Calculated properties

Si in the core of the Σ13 (510)[001] STGB in FCC Cu, dopant on Cu site, 3.07 dopant atoms/nm² by r²SCAN => minimum Si-Cu distance 2.28 Å, QTAIM (Bader) atomic charge of the Si solute 0.20 e, extra boundary-normal displacement of the grains compared with the clean boundary (positive = expansion) -0.01 Å